DFT results

Compound  Case  Functional  Remark  Result
amorphous In-Ga-Zn oxide (In:Ga:Zn = 1:3:2)  O atom (bonded to 2 In and 1 Ga; 2.66 Å from the defect) at an O vacancy holding two H (charge +2; as one H on metal and a hydroxyl; the missing O was bonded to 2 Ga and 1 Zn; nearest metals Ga at 1.7 Å, Zn at 1.9 Å, Ga at 2.5 Å, Ga at 3.1 Å and In at 3.5 Å)  r2SCAN meta-GGA  not checked against measurements; a learned potential made the glass; without the cell's charged background, about 0.2 eV higher per unit of positive charge; with the core hole its sign may differ  initial-state O 1s binding-energy shift (relative to its element's mean in the defect-free film) 0.13 eV; initial-state O 1s binding-energy shift (relative to the same atom without the defect) -0.07 eV
sublimation 1/2 Al2(C7H8NO)2(Me)4(s) → AlC9H14NO(g) (C7H8NO has SMILES CC([O-])c1ccccn1)  molecular crystal, space group P2/c, 2 formula units per primitive cell, hypothetical packing copied from the Ga analogue  r2SCAN+rVV10//rev-vdW-DF2  the same calculation in rev-vdW-DF2 missed its lab check on differences between like compounds  static sublimation energy (no vibrations) 155.7 kJ/mol; sublimation enthalpy at 298 K (estimated as the static energy minus 2RT) 150.8 kJ/mol
amorphous Si3N4 with 4.3 NH2 and 4.3 NH per nm², carrying the product of N-H* + Mo(NMe2)4 → N-Mo(NMe2)3* + HNMe2  reaction Mo(NMe2)3* + H2 → MoH(NMe2)2* + HNMe2, 1.16 nm² cell  HSE06-D3(BJ)//r2SCAN+rVV10  not checked against measurements; its edge-sharing tetrahedra may be unusually reactive; one patch of a glass that a learned potential made; the reference surface relaxed to a lower form; the slab has a lower form  activation barrier (from the adsorbed state) 0.91 eV; transition-state energy (relative to the separated reactants) 1.00 eV; reaction energy (from the separated reactants to the separated products, with the surface annealed) 0.76 eV
PF3 adlayer on the Ru(0001) surface  1.02 nm² cell  r2SCAN+rVV10//rev-vdW-DF2  -  mean adsorption energy per adsorbate (negative if bound) (1.0 per nm²) -2.24 eV; mean adsorption energy per adsorbate (negative if bound) (2.0 per nm²) -2.25 eV; mean adsorption energy per adsorbate (negative if bound) (2.9 per nm²) -2.26 eV; mean adsorption energy per adsorbate (negative if bound) (3.9 per nm²) -2.27 eV; mean adsorption energy per adsorbate (negative if bound) (4.9 per nm²) -2.14 eV; mean adsorption energy per adsorbate (negative if bound) (5.9 per nm²) -1.98 eV
amorphous phase of In-Ga-Zn-O with 2:2:1 cation stoichiometry  In atom (bonded to 6 O; 3.72 Å from the defect) at interstitial H (charge -1; as H on metal; nearest metals Ga at 1.8 Å, In at 1.9 Å, Ga at 2.8 Å, In at 3.1 Å and In at 3.3 Å)  HSE06 on r2SCAN geometries  such values missed their lab check, which had only other elements; a learned potential made the glass; usually not the lowest form at this charge  quadrupole coupling C_Q of ¹¹⁵In -195 MHz
cubic diamond (carbon)  Ca substitutional, charge -1, 1 unpaired electron, no free-carrier scattering, 1e20 defects/cm³  HSE06 (partly with r2SCAN force constants) + T-matrix and Boltzmann transport  the same calculation in r2SCAN missed its lab check on dopants that give free carriers; leaves out scattering by the defect's spin or reorientation; from a small supercell, whose images affect the defect strongly  lattice thermal conductivity at 300 K (free paths limited by boundaries to 20 nm) 61.1 W/(m K); lattice thermal conductivity at 300 K (free paths limited by boundaries to 100 nm) 157 W/(m K); lattice thermal conductivity at 300 K (free paths limited by boundaries to 1000 nm) 281 W/(m K)
bare Cu(111) surface  reaction [C4H9S]* + Ru(tmm)(CO)3 → [C4H9S]Ru(tmm)(CO)2* + CO (Ru(tmm)(CO)3 = tricarbonyl(trimethylenemethane)ruthenium) at a full inhibitor layer of diethyl sulfide (bound by Et2S → C4H9S* + ½ H2; 2.7 per nm²), 1.48 nm² cell  r2SCAN+rVV10  an unconfirmed saddle  Bader charge of the reacting S atom at the transition state -0.03 e; Bader charge of the reacting Ru atom at the transition state 0.84 e; Bader charge of the reacting C atom at the transition state 1.08 e
AlCl adlayer on the Mo(111) surface  1.2 nm² cell  rev-vdW-DF2  -  work function (9.2 per nm²) 5.40 eV; mean Bader charge per adsorbate (9.2 per nm²) 0.36 e; work function (10.8 per nm²) 5.60 eV; mean Bader charge per adsorbate (10.8 per nm²) 0.35 e; work function (11.6 per nm²) 5.69 eV; mean Bader charge per adsorbate (11.6 per nm²) 0.37 e